Within RPBE, Ca-doped Σ5 (210)[001] symmetric tilt grain boundary of bcc Mo (1 solute atom per 0.89 nm²) (remark: only its sign in r2SCAN was checked against measurements) is found to have a Rice-Wang change in work of separation per solute atom, solute left in its as-cleaved position (negative if embrittling) of -1.92 eV.
Al substituting for Si at the tetragonal MoSi2(110)/N-terminated TiN(111) coincidence interface (1 solute per 0.71 nm², 4:9 surface unit cell match, twist angle 0.1°, TiN strain 0.9% and 0.6%) was studied in PBEsol (remark: the same calculation in r2SCAN missed its lab check; an idealized interface, with no sites tried inside the TiN; the fracture surfaces are metastable), where its free-surface minus interface segregation energy per solute atom (Rice-Wang, negative = embrittling), with the solute on the TiN fracture surface equals -0.46 eV.
Within r²SCAN, interfacial In in the Mo(110)/Ti-TiN(111) coincidence interface (Ti-terminated TiN) (1 solute per 0.98 nm², 14:13 surface unit cell match, twist angle 0.8°, TiN strain 0.2% and -2.7%) (remark: this method missed its lab check; an idealized interface, with no sites tried inside the TiN) is found to have a change in Griffith work of interfacial separation per solute atom (Rice-Wang, negative if embrittling), solute on the molybdenum fracture surface of -1.57 eV and a change in work of separation per unit area (solute on the Mo fracture surface) of -0.26 J/m².
Within PBEsol, P-segregated Mo(110)/Ti(0001) coincidence interface (1 solute per 1.05 nm², 15:14 surface unit cell match, twist angle 0.4°, Ti strain 1.4% and -0.6%) (remark: the same calculation in r2SCAN missed its lab check; an idealized interface, with no sites tried inside the Ti; the partner has distorted) is found to have a change in Griffith work of interfacial separation per solute atom (Rice-Wang, negative if embrittling), solute on the titanium fracture surface of 0.69 eV.
Within RPBE, Si at the Mo/β-Si3N4 coincidence phase boundary, (110) plane of Mo against (0001) plane of β-Si3N4 (1 solute per 1.05 nm², 15:2 surface unit cell match, twist angle 19.5°, Si3N4 strain 3.6% and 1.5%) (remark: the same calculation in r2SCAN missed its lab check; an idealized interface, with no sites tried inside the Si3N4; the fracture surfaces are metastable; the parted face has a broken bond, near which the guest sits; includes a transfer of charge that parted faces wouldn't have) is found to have a free-surface minus interface segregation energy per solute atom (Rice-Wang, negative = embrittling), with the solute on the Si3N4 fracture surface of -0.35 eV.
Within r²SCAN, interstitial B at the coincidence interface of Si-terminated CoSi2(111) with bcc Ta(110) (1 solute per 1.22 nm², 5:8 surface unit cell match, twist angle 24.7°, Ta strain 0.5% and -1.5%) (remark: this method missed its lab check; an idealized interface, with no sites tried inside the Ta; it's nearly two separate defects in one place; on the faces it's nearly two separate defects; the conductor would break within itself first) is found to have a change in Griffith work of interfacial separation per solute atom (Rice-Wang, negative if embrittling), solute on the tantalum fracture surface of -0.25 eV and a change in work of separation per unit area (solute on the Ta fracture surface) of -0.03 J/m².
Cu substituting for Ti at the Σ13 (510)[001] symmetric tilt grain boundary in rock-salt TiN (1 solute atom per 0.91 nm²) was studied in PBEsol (remark: not checked against measurements), where its Rice-Wang change in work of separation per solute atom, solute left in its as-cleaved position (negative if embrittling) equals 0.29 eV.
Cu on the Ni sublattice at the coincidence-matched interface of Si-terminated NiSi2(111) and Ti-terminated TiN(111) (1 solute per 0.88 nm², 7:12 surface unit cell match, twist angle 10.9°, TiN strain -2.8% and -2.8%) was studied in r²SCAN (remark: this method missed its lab check; an idealized interface, with no sites tried inside the TiN; the conductor would break within itself first), where its free-surface minus interface segregation energy per solute atom (Rice-Wang, negative = embrittling), with the solute on the TiN fracture surface equals 1.40 eV and its segregation-induced change in W_sep per unit area (solute staying on the TiN fracture surface) equals 0.26 J/m².
Cu at the coincidence interface of W(001) with TiN(001) (one solute atom per 0.80 nm², matched at 8:9 surface cells, rotated by 45°, TiN strained by -0.2% and -0.2%) was studied in r²SCAN (remark: this method missed its lab check; an idealized interface, with no sites tried inside the TiN), where its change in Griffith work of interfacial separation per solute atom (Rice-Wang, negative if embrittling), solute on the tungsten fracture surface equals -0.15 eV and its change in work of separation per unit area (solute on the W fracture surface) equals -0.03 J/m².
Ag at the Σ5 (310)[001] symmetric tilt grain boundary in fcc Ir (one solute atom per 0.94 nm²) was studied in r²SCAN (remark: only its sign was checked against measurements), where its Rice-Wang change in cleavage work per impurity atom (negative when embrittling), impurity at its minimum-energy site on either cleaved surface equals -1.25 eV and its change in work of separation per unit area (solute at its most stable site on either fracture surface) equals -0.21 J/m².
Within r²SCAN, N at the coincidence interface of Cu(111) with N-terminated wurtzite AlN(000-1) (one solute atom per 0.72 nm², matched at 13:9 surface cells, rotated by 13.9°, AlN strained by -2.2% and -2.2%) (remark: this method missed its lab check; an idealized interface, with no sites tried inside the AlN; the cell's two interfaces act on each other across the thin layer; the fracture surfaces are metastable; the conductor would break within itself first) is found to have a change in Griffith work of interfacial separation per solute atom (Rice-Wang, negative if embrittling), solute on the copper fracture surface of -0.40 eV and a change in work of separation per unit area (solute on the Cu fracture surface) of -0.09 J/m².
Co replacing Al at the θ-CuAl2(001)/WC-type TaN(0001) coincidence interface (Al-terminated CuAl2, Ta-terminated TaN) (1 solute per 1.08 nm², 3:15 surface unit cell match, twist angle 15°, TaN strain 0.1% and -3.7%) was studied in RPBE (remark: the same calculation in r2SCAN missed its lab check; an idealized interface, with no sites tried inside the TaN; a lower, rearranged form isn't counted; the conductor would break within itself first; the fracture surfaces are metastable), where its free-surface minus interface segregation energy per solute atom (Rice-Wang, negative = embrittling), with the solute on the CuAl2 fracture surface equals -1.16 eV.
Within r²SCAN, Ru substituting for Ti at the coincidence interface of C54 TiSi2(001) with Ru(0001) (one solute per 0.79 nm² of interface, 1:3 commensurate surface cells, twist angle 29.9°, in-plane strains of 2% and 1.4% in Ru, axes chosen so that a < b < c) (remark: this method missed its lab check; an idealized interface, with no sites tried inside the Ru; the conductor would break within itself first) is found to have a free-surface minus interface segregation energy per solute atom (Rice-Wang, negative = embrittling), with the solute on the TiSi2 fracture surface of -0.26 eV and a segregation-induced change in W_sep per unit area (solute staying on the TiSi2 fracture surface) of -0.05 J/m².
Sn in the Σ7 (0001) twist grain boundary of HCP Ru (1 solute atom per 1.33 nm²) was studied in PBEsol (remark: only its sign in r2SCAN was checked against measurements), where its Rice-Wang change in cleavage work per impurity atom (negative when embrittling), impurity at its minimum-energy site on either cleaved surface equals -1.83 eV.
C11b-MoSi2 (112)[1-10] STGB with interstitial F (1 solute atom per 0.82 nm²) was studied in PBEsol (remark: not checked against measurements; on the faces it's nearly two separate defects), where its Rice-Wang change in work of separation per solute atom, solute left in its as-cleaved position (negative if embrittling) equals -2.88 eV.
P substituting for Mo at the coincidence interface of tetragonal MoSi2(110) with two sheets of graphene (one solute atom per 0.71 nm², matched at 4:13 surface cells, rotated by 13.9°, graphene strained by 2.1% and 1.8%) was studied in r2SCAN+rVV10 (remark: the same calculation in r2SCAN missed its lab check; an idealized interface, with no sites tried inside the graphene), where its free-surface minus interface segregation energy per solute atom (Rice-Wang, negative = embrittling), with the solute on the MoSi2 fracture surface equals -0.21 eV and its segregation-induced change in W_sep per unit area (solute staying on the MoSi2 fracture surface) equals -0.05 J/m².
Within r²SCAN, W at the Σ27(115)[1-10] STGB in fcc Cu (1 solute atom per 1.00 nm²) (remark: only its sign was checked against measurements) is found to have a Rice-Wang change in cleavage work per impurity atom (negative when embrittling), impurity at its minimum-energy site on either cleaved surface of 0.19 eV and a change in work of separation per unit area (solute at its most stable site on either fracture surface) of 0.03 J/m².
Within PBEsol, W at the coincidence interface of Ir(111) with N-terminated WC-type TaN(0001) (one solute atom per 1.02 nm², matched at 16:13 surface cells, rotated by 13.9°, TaN strained by 2.7% and 2.7%) (remark: the same calculation in r2SCAN missed its lab check; an idealized interface, with no sites tried inside the TaN; the fracture surfaces are metastable) is found to have a free-surface minus interface segregation energy per solute atom (Rice-Wang, negative = embrittling), with the solute on the TaN fracture surface of 1.37 eV.
P substituting for Ru at the RuAl(110)/N-terminated TiN(111) coincidence interface (1 solute per 1.64 nm², 13:21 surface unit cell match, twist angle 11.3°, TiN strain 1.7% and -1.2%) was studied in r²SCAN (remark: this method missed its lab check; an idealized interface, with no sites tried inside the TiN; the host has moments that may be an artifact), where its free-surface minus interface segregation energy per solute atom (Rice-Wang, negative = embrittling), with the solute on the RuAl fracture surface equals -0.69 eV and its segregation-induced change in W_sep per unit area (solute staying on the RuAl fracture surface) equals -0.07 J/m².
Ru occupying Sc sites at the coincidence-lattice interface of Al3Sc(111) against Ti-terminated TiN(111) (1 solute per 0.87 nm², 1:4 surface unit cell match, twist angle 0°, TiN strain -3.4% and -3.4%) was studied in r²SCAN (remark: this method missed its lab check; an idealized interface, with no sites tried inside the TiN; the conductor would break within itself first), where its free-surface minus interface segregation energy per solute atom (Rice-Wang, negative = embrittling), with the solute on the Al3Sc fracture surface equals 0.09 eV and its segregation-induced change in W_sep per unit area (solute staying on the Al3Sc fracture surface) equals 0.02 J/m².
Si-site Ta at the (131) twin boundary in the C54 phase of TiSi2 (areal solute density 1/0.73 nm⁻², indices referred to a cell with a < b < c) was studied in RPBE (remark: not checked against measurements), where its Rice-Wang change in work of separation per solute atom, solute left in its as-cleaved position (negative if embrittling) equals 0.12 eV.
titanium substituting for silicon at the Σ5 (210)[001] symmetric tilt grain boundary in fluorite NiSi2 (1 solute atom per 1.30 nm²) was studied in r²SCAN (remark: not checked against measurements; the fracture surfaces are metastable; the cut leaves faces that lie above the crystal's plain ones), where its Rice-Wang change in work of separation per solute atom, solute left in its as-cleaved position (negative if embrittling) equals 1.27 eV, its ΔW_sep (solute at its as-cleaved surface site) equals 0.16 J/m² and its E(solute at its as-cleaved free-surface site) − E(solute substituted in bulk NiSi2) equals 0.55 eV.
Zn at the Ir(111)/TiN(111) coincidence interface with Ti-terminated TiN (1 solute per 1.02 nm², 16:13 surface unit cell match, twist angle 13.9°, TiN strain 0.8% and 0.8%) was studied in r²SCAN (remark: this method missed its lab check; an idealized interface, with no sites tried inside the TiN; the conductor would break within itself first), where its change in Griffith work of interfacial separation per solute atom (Rice-Wang, negative if embrittling), solute on the iridium fracture surface equals -0.63 eV and its change in work of separation per unit area (solute on the Ir fracture surface) equals -0.10 J/m².
Within r²SCAN, Mn at the coincidence interface of Rh(111) with TiN(001) (one solute atom per 1.00 nm², matched at 16:11 surface cells, rotated by 4.3°, TiN strained by 2.4% and -0.8%) (remark: this method missed its lab check; an idealized interface, with no sites tried inside the TiN; the host has moments that may be an artifact) is found to have a free-surface minus interface segregation energy per solute atom (Rice-Wang, negative = embrittling), with the solute on the TiN fracture surface of 2.87 eV and a segregation-induced change in W_sep per unit area (solute staying on the TiN fracture surface) of 0.46 J/m².
Si-terminated NiSi2(111)/Ta-terminated TaN(0001) (WC type) coincidence interface with Al on the Ni site (1 solute per 0.88 nm², 7:12 surface unit cell match, twist angle 10.9°, TaN strain -1% and -1%) was studied in RPBE (remark: the same calculation in r2SCAN missed its lab check; an idealized interface, with no sites tried inside the TaN; the conductor would break within itself first), where its free-surface minus interface segregation energy per solute atom (Rice-Wang, negative = embrittling), with the solute on the TaN fracture surface equals 0.51 eV.
B at the Σ17 (530)[001] symmetric tilt grain boundary in bcc W (one solute atom per 0.88 nm²) was studied in PBEsol (remark: only its sign in r2SCAN was checked against measurements), where its Rice-Wang change in cleavage work per impurity atom (negative when embrittling), impurity at its minimum-energy site on either cleaved surface equals 0.03 eV.
Ag substituting for Ir at the Σ3 (112)[1-10] symmetric tilt grain boundary in CsCl-type IrAl (one solute atom per 0.88 nm²) was studied in RPBE (remark: not checked against measurements), where its Rice-Wang change in cleavage work per impurity atom (negative when embrittling), impurity at its minimum-energy site on either cleaved surface equals -1.28 eV.
Within PBEsol, sulfur at the coincidence-lattice interface between Ru(0001) and the N-terminated (000-1) face of wurtzite-structure AlN (1 solute per 0.76 nm², 4:3 surface unit cell match, twist angle 30°, AlN strain 0.5% and 0.5%) (remark: the same calculation in r2SCAN missed its lab check; an idealized interface, with no sites tried inside the AlN) is found to have a change in Griffith work of interfacial separation per solute atom (Rice-Wang, negative if embrittling), solute on the ruthenium fracture surface of -2.33 eV.
Within RPBE, Ge at the coincidence interface of Cu(111) with Si-terminated 3C-SiC(111) (one solute atom per 0.72 nm², matched at 13:9 surface cells, rotated by 13.9°, SiC strained by -1.4% and -1.4%) (remark: the same calculation in r2SCAN missed its lab check; an idealized interface, with no sites tried inside the SiC; the conductor would break within itself first) is found to have a change in Griffith work of interfacial separation per solute atom (Rice-Wang, negative if embrittling), solute on the copper fracture surface of -0.24 eV.
Sc solute at the Cu(111)∥bcc-Ta(110) CSL interface (1 solute per 0.78 nm², 14:10 surface unit cell match, twist angle 10.2°, Ta strain 3.1% and -2.7%) was studied in RPBE (remark: the same calculation in r2SCAN missed its lab check; an idealized interface, with no sites tried inside the Ta; the conductor would break within itself first), where its change in Griffith work of interfacial separation per solute atom (Rice-Wang, negative if embrittling), solute on the tantalum fracture surface equals 0.54 eV.
Within PBEsol, N at the coincidence interface of Cu(001) with TiN(001) (one solute atom per 0.83 nm², matched at 13:9 surface cells, rotated by 33.7°, TiN strained by 1.5% and 1.5%) (remark: the same calculation in r2SCAN missed its lab check; an idealized interface, with no sites tried inside the TiN) is found to have a free-surface minus interface segregation energy per solute atom (Rice-Wang, negative = embrittling), with the solute on the TiN fracture surface of 0.44 eV.
fluorine interstitial at the coincident-site interface joining IrAl(110) to the O-terminated α-quartz-type SiO2(0001) face (1 solute per 1.27 nm², 10:6 surface unit cell match, twist angle 0°, SiO2 strain 1.4% and -0.6%) was studied in PBEsol (remark: the same calculation in r2SCAN missed its lab check; an idealized interface, with no sites tried inside the SiO2; the partner has distorted; the conductor would break within itself first; the fracture surfaces are metastable; the bare oxygen-rich face may have a lower form), where its free-surface minus interface segregation energy per solute atom (Rice-Wang, negative = embrittling), with the solute on the IrAl fracture surface equals -1.66 eV.